barium aluminum telluride BaAl$_2$Te$_4$ (space group P4/nbm) by DFT-PBEsol => ΔH$_f$ -0.87 eV/atom
Ag$_4$TeO$_4$S (space group P2$_1$3) by DFT (LDA) (remark: doubtful: it includes the strain energy of another functional's geometry) => ΔH$_f$ -0.80 eV/atom